Relaxed structures from a DFT study of Al substituting for Si at the coincidence interface of tetragonal MoSi2(110) with β-Si3N4(0001)

They can include metastable forms and reference structures, such as a clean host or a free molecule. Learned potentials proposed many of the starting structures, and made any amorphous part.

A slab (AlMo18N32Si59), relaxed in r2SCAN with the first 23 atoms held:
110
Lattice="6.7653 3.9183 0 -6.7868 3.9183 0 0 0 36.77" pbc="T T F"
N -0.237 2.461 15.292
N -4.623 2.764 15.269
Si 3.913 4.116 15.349
N -2.154 6.42 15.278
Si 1.504 2.248 15.356
Si 1.093 5.274 15.412
N 2.167 3.876 15.477
N 2.047 1.276 16.677
Si -4.085 3.576 16.692
N 4.467 5.071 16.654
Si -1.153 2.476 16.771
N -2.33 3.887 16.775
N 0.05 5.395 16.824
Si -1.728 5.633 16.766
Si 1.743 1.267 18.424
Si 4.189 4.919 18.395
Si -0.14 4.968 18.615
Si -2.494 3.752 18.793
Mo 1.912 6.416 18.927
Mo -0.333 2.449 19.139
Si 2.005 3.74 19.099
Si 6.443 3.812 19.066
Mo -2.563 6.351 19.054
N 2.169 3.866 6.499
N -0.301 2.463 6.7
N -4.592 2.794 6.7
N -2.16 6.348 6.704
Si 1.283 2.416 6.936
Si 3.868 3.822 6.937
Si 1.354 5.357 6.943
Si -1.312 2.446 8.046
Si -4.104 3.681 8.045
Si -1.638 5.479 8.049
N 1.977 1.416 8.138
N -2.352 3.868 8.074
N 4.381 4.925 8.138
N 0.143 5.255 8.147
N 2.169 3.866 9.544
Si 1.425 2.24 9.605
N -0.336 2.396 9.564
N -4.633 2.862 9.564
Si 3.951 4.034 9.605
Si 1.13 5.324 9.615
N -2.081 6.352 9.567
N 1.94 1.386 11.025
Si -1.308 2.441 11.002
Si -4.11 3.687 10.998
N -2.352 3.87 11.018
N 4.431 4.91 11.023
N 0.136 5.306 11.041
Si -1.631 5.486 11.005
N -0.31 2.424 12.445
N -4.625 2.833 12.441
N -2.109 6.363 12.445
Si 1.454 2.251 12.468
N 2.172 3.87 12.489
Si 3.937 4.058 12.466
Si 1.123 5.301 12.491
N 1.958 1.382 13.893
Si -1.289 2.448 13.892
Si -4.109 3.679 13.872
N -2.347 3.876 13.938
N 4.435 4.931 13.885
N 0.124 5.307 13.933
Si -1.637 5.502 13.89
Si -3.726 3.095 21.125
Si 5.299 3.09 21.208
Si -3.717 5.695 21.213
Si 0.8 5.722 21.202
Mo 0.81 0.475 21.286
Si -1.465 1.788 21.257
Si 0.808 3.095 21.255
Mo -1.458 4.401 21.267
Mo 3.051 4.417 21.29
Si 1.937 1.135 23.5
Mo -0.323 2.442 23.521
Mo 4.192 2.442 23.512
Si -2.576 3.758 23.456
Si 1.943 3.758 23.473
Si 6.461 3.753 23.469
Si -0.34 5.051 23.481
Si 4.182 5.055 23.512
Mo 1.926 6.367 23.504
Si -3.715 3.1 25.742
Mo 3.076 4.411 25.733
Mo 0.811 0.481 25.755
Si -1.447 1.793 25.763
Si 3.069 1.81 25.77
Si 0.794 3.092 25.766
Si 5.325 3.091 25.751
Mo -1.459 4.405 25.751
Si 0.815 5.701 25.762
Si 1.917 1.12 28.035
Mo -0.358 2.423 28.02
Al 1.927 3.746 28.045
Si -2.573 3.755 28.038
Si 6.461 3.758 28.04
Si -0.355 5.043 28.033
Si 4.145 5.031 28.05
Mo -2.556 6.346 28.009
Mo 1.93 6.4 28.006
Mo 0.811 0.472 30.221
Si 3.08 1.837 30.244
Mo -1.467 4.406 30.22
Si 0.842 5.699 30.24
Si -1.435 1.803 30.274
Si -3.735 3.103 30.262
Si 0.769 3.072 30.286
Mo 3.091 4.421 30.282
Si -1.467 6.988 30.265

A slab (AlMo18N32Si59), relaxed in r2SCAN with the first 23 atoms held:
110
Lattice="6.7653 3.9183 0 -6.7868 3.9183 0 0 0 36.77" pbc="T T F"
N -0.237 2.461 15.292
N -4.623 2.764 15.269
Si 3.913 4.116 15.349
N -2.154 6.42 15.278
Si 1.504 2.248 15.356
Si 1.093 5.274 15.412
N 2.167 3.876 15.477
N 2.047 1.276 16.677
Si -4.085 3.576 16.692
N 4.467 5.071 16.654
Si -1.153 2.476 16.771
N -2.33 3.887 16.775
N 0.05 5.395 16.824
Si -1.728 5.633 16.766
Si 1.743 1.267 18.424
Si 4.189 4.919 18.395
Si -0.14 4.968 18.615
Si -2.494 3.752 18.793
Mo 1.912 6.416 18.927
Mo -0.333 2.449 19.139
Si 2.005 3.74 19.099
Si 6.443 3.812 19.066
Mo -2.563 6.351 19.054
Al -1.004 5.866 5.276
N 2.125 3.833 6.476
N -0.342 2.415 6.675
N -4.616 2.754 6.712
Si 1.096 5.412 6.676
N -2.097 6.398 6.706
Si 1.248 2.404 6.926
Si 3.755 3.844 6.978
Si -1.324 2.432 8.044
Si -4.135 3.642 8.029
N -2.368 3.866 8.046
N 1.978 1.415 8.119
N 4.366 4.902 8.145
Si -1.63 5.449 8.149
N 0.112 5.264 8.164
N -0.347 2.383 9.549
N 2.156 3.857 9.535
Si 1.42 2.232 9.598
N -4.632 2.854 9.559
Si 3.918 4.041 9.631
Si 1.122 5.325 9.581
N -2.116 6.354 9.579
N 1.933 1.381 11.016
Si -1.31 2.441 11.004
Si -4.117 3.682 10.995
N -2.353 3.87 11
N 4.425 4.912 11.027
N 0.135 5.311 11.029
Si -1.629 5.482 11.024
N -0.312 2.424 12.438
N -4.624 2.832 12.436
N -2.111 6.364 12.447
Si 1.452 2.248 12.466
N 2.17 3.869 12.478
Si 3.931 4.058 12.476
Si 1.12 5.302 12.485
N 1.957 1.382 13.886
Si -1.288 2.449 13.897
Si -4.111 3.676 13.875
N -2.347 3.876 13.926
N 4.435 4.933 13.882
N 0.124 5.306 13.926
Si -1.636 5.502 13.898
Si -3.725 3.096 21.124
Si 5.299 3.091 21.207
Si -3.716 5.696 21.213
Si 0.801 5.723 21.205
Mo 0.81 0.475 21.286
Si -1.464 1.789 21.258
Si 0.808 3.097 21.255
Mo -1.458 4.402 21.27
Mo 3.051 4.418 21.292
Si 1.938 1.137 23.497
Mo -0.323 2.441 23.523
Mo 4.194 2.446 23.516
Si -2.575 3.757 23.46
Si 1.945 3.76 23.477
Si 6.461 3.754 23.471
Si -0.34 5.051 23.481
Si 4.182 5.055 23.512
Mo 1.928 6.367 23.508
Mo -1.45 4.399 25.749
Si 0.806 5.712 25.749
Mo 0.821 0.489 25.758
Si -1.443 1.797 25.761
Si 3.079 1.796 25.751
Si -3.714 3.099 25.755
Si 0.807 3.096 25.769
Si 5.321 3.093 25.775
Mo 3.059 4.409 25.755
Si 1.952 1.142 28.046
Mo -0.337 2.458 27.998
Mo 4.229 2.461 27.953
Si 6.486 3.768 28.037
Si 4.18 5.041 28.044
Si -0.345 5.055 28.041
Mo 1.932 6.34 27.994
Si 1.955 3.719 28.06
Si -2.6 3.782 28.056
Mo 0.867 0.513 30.183
Si 5.367 3.12 30.215
Mo 3.04 4.33 30.196
Mo -1.53 4.418 30.197
Si -1.438 1.788 30.254
Si -3.719 2.973 30.284
Si 0.695 3.149 30.29
Si 0.804 5.718 30.251

A slab (AlMo18N32Si59), relaxed in r2SCAN with the first 23 atoms held:
110
Lattice="6.7653 3.9183 0 -6.7868 3.9183 0 0 0 36.77" pbc="T T F"
N -0.237 2.461 15.292
N -4.623 2.764 15.269
Si 3.913 4.116 15.349
N -2.154 6.42 15.278
Si 1.504 2.248 15.356
Si 1.093 5.274 15.412
N 2.167 3.876 15.477
N 2.047 1.276 16.677
Si -4.085 3.576 16.692
N 4.467 5.071 16.654
Si -1.153 2.476 16.771
N -2.33 3.887 16.775
N 0.05 5.395 16.824
Si -1.728 5.633 16.766
Si 1.743 1.267 18.424
Si 4.189 4.919 18.395
Si -0.14 4.968 18.615
Si -2.494 3.752 18.793
Mo 1.912 6.416 18.927
Mo -0.333 2.449 19.139
Si 2.005 3.74 19.099
Si 6.443 3.812 19.066
Mo -2.563 6.351 19.054
N 1.356 3.975 6.377
Al 2.99 4.886 6.501
Si 1.163 2.254 6.594
Si 5.256 4.194 6.574
N -0.501 1.753 6.737
N -1.016 6.434 6.76
N 2.02 6.473 6.812
Si 0.577 5.54 6.913
N -2.407 3.851 7.933
N 1.937 1.411 8.03
Si -4.195 3.657 8.032
Si -1.386 2.392 8.121
N 4.327 4.854 8.109
Si -1.602 5.433 8.179
N 0.031 5.034 8.45
Si 1.424 2.217 9.525
N -0.354 2.359 9.535
N -4.65 2.835 9.557
N 2.159 3.826 9.563
Si 3.892 3.999 9.58
N -2.155 6.329 9.56
Si 1.14 5.252 9.694
N 1.917 1.373 10.981
Si -1.321 2.409 11.002
Si -4.129 3.681 10.993
N -2.356 3.853 10.965
N 4.415 4.883 10.994
Si -1.632 5.47 11.026
N 0.131 5.31 11.105
Si 1.449 2.242 12.446
N -0.318 2.407 12.427
N -4.617 2.831 12.439
N -2.126 6.352 12.441
N 2.164 3.866 12.485
Si 3.925 4.051 12.463
Si 1.122 5.302 12.529
N 1.954 1.381 13.876
Si -1.287 2.442 13.896
Si -4.109 3.679 13.878
N -2.344 3.873 13.917
N 4.434 4.926 13.872
N 0.119 5.309 13.946
Si -1.642 5.501 13.901
Si -3.727 3.095 21.124
Si 3.07 1.778 21.214
Si 5.298 3.091 21.207
Si 0.8 5.723 21.205
Mo 0.809 0.475 21.286
Si -1.465 1.789 21.258
Si 0.807 3.096 21.256
Mo -1.46 4.402 21.27
Mo 3.05 4.417 21.292
Si 1.936 1.136 23.497
Mo -0.324 2.44 23.523
Mo 4.192 2.446 23.516
Si -2.577 3.757 23.46
Si 1.943 3.76 23.477
Si 6.459 3.754 23.471
Si -0.342 5.05 23.481
Si 4.18 5.055 23.512
Mo 1.926 6.367 23.508
Mo -1.453 4.398 25.749
Si 0.803 5.711 25.749
Mo 0.819 0.489 25.759
Si -1.446 1.796 25.762
Si 3.077 1.795 25.751
Si -3.716 3.098 25.756
Si 0.805 3.095 25.77
Si 5.318 3.092 25.775
Mo 3.057 4.408 25.755
Si 1.949 1.141 28.046
Mo -0.34 2.457 27.998
Mo 4.226 2.46 27.953
Si 6.483 3.767 28.037
Si 4.177 5.04 28.044
Si -0.348 5.054 28.042
Mo 1.929 6.339 27.994
Si 1.952 3.717 28.06
Si -2.603 3.781 28.057
Mo 0.864 0.512 30.183
Si 5.364 3.119 30.215
Mo 3.036 4.329 30.197
Mo -1.533 4.416 30.197
Si -1.442 1.786 30.254
Si -3.722 2.971 30.284
Si 0.692 3.147 30.29
Si 0.801 5.717 30.251

A slab (AlMo18N32Si59, net moment 0.9 μB), relaxed in r2SCAN with the first 23 atoms held:
110
Lattice="6.7653 3.9183 0 -6.7868 3.9183 0 0 0 36.77" pbc="T T F"
N -0.237 2.461 15.292
N -4.623 2.764 15.269
Si 3.913 4.116 15.349
N -2.154 6.42 15.278
Si 1.504 2.248 15.356
Si 1.093 5.274 15.412
N 2.167 3.876 15.477
N 2.047 1.276 16.677
Si -4.085 3.576 16.692
N 4.467 5.071 16.654
Si -1.153 2.476 16.771
N -2.33 3.887 16.775
N 0.05 5.395 16.824
Si -1.728 5.633 16.766
Si 1.743 1.267 18.424
Si 4.189 4.919 18.395
Si -0.14 4.968 18.615
Si -2.494 3.752 18.793
Mo 1.912 6.416 18.927
Mo -0.333 2.449 19.139
Si 2.005 3.74 19.099
Si 6.443 3.812 19.066
Mo -2.563 6.351 19.054
N 1.351 3.982 6.364
Al 2.985 4.886 6.485
Si 1.168 2.246 6.566
Si 5.255 4.195 6.578
N -0.504 1.756 6.736
N -1.015 6.433 6.765
N 2.02 6.472 6.816
Si 0.582 5.527 6.914
N -2.407 3.851 7.938
N 1.936 1.413 8.031
Si -4.197 3.661 8.029
Si -1.385 2.39 8.117
N 4.329 4.851 8.112
Si -1.601 5.433 8.177
N 0.03 5.032 8.455
Si 1.424 2.215 9.518
N -0.355 2.359 9.538
N -4.651 2.834 9.56
N 2.159 3.825 9.572
Si 3.89 3.999 9.578
N -2.155 6.328 9.564
Si 1.14 5.252 9.692
N 1.917 1.373 10.983
Si -1.321 2.409 10.998
Si -4.13 3.681 10.99
N -2.356 3.853 10.974
N 4.415 4.882 10.998
Si -1.632 5.47 11.023
N 0.13 5.31 11.109
Si 1.449 2.241 12.442
N -0.318 2.407 12.429
N -4.618 2.831 12.442
N -2.126 6.352 12.444
N 2.164 3.865 12.495
Si 3.925 4.051 12.461
Si 1.122 5.302 12.527
N 1.954 1.382 13.88
Si -1.288 2.441 13.89
Si -4.109 3.681 13.873
N -2.344 3.873 13.926
N 4.434 4.926 13.877
Si -1.641 5.5 13.896
N 0.119 5.309 13.951
Si -3.725 3.096 21.124
Si 5.3 3.091 21.207
Si -3.716 5.696 21.213
Si 0.801 5.723 21.204
Mo 0.81 0.475 21.287
Si -1.464 1.789 21.258
Si 0.808 3.096 21.255
Mo -1.458 4.402 21.27
Mo 3.051 4.418 21.292
Si 1.938 1.137 23.496
Mo -0.323 2.441 23.523
Mo 4.194 2.446 23.516
Si -2.575 3.757 23.46
Si 1.944 3.76 23.477
Si 6.461 3.754 23.471
Si -0.34 5.051 23.481
Si 4.182 5.055 23.512
Mo 1.928 6.367 23.508
Mo -1.451 4.399 25.749
Si 0.806 5.712 25.749
Mo 0.821 0.489 25.758
Si -1.444 1.797 25.761
Si 3.079 1.795 25.751
Si -3.714 3.099 25.755
Si 0.807 3.096 25.769
Si 5.32 3.093 25.775
Mo 3.059 4.409 25.755
Si 1.952 1.142 28.046
Mo -0.338 2.458 27.998
Mo 4.228 2.461 27.953
Si 6.485 3.768 28.037
Si 4.18 5.041 28.044
Si -0.346 5.055 28.042
Mo 1.931 6.34 27.994
Si 1.954 3.719 28.06
Si -2.6 3.782 28.056
Mo 0.866 0.513 30.183
Si 5.366 3.12 30.215
Mo 3.039 4.33 30.197
Mo -1.53 4.417 30.197
Si -1.439 1.788 30.254
Si -3.72 2.973 30.284
Si 0.694 3.149 30.29
Si 0.803 5.718 30.251
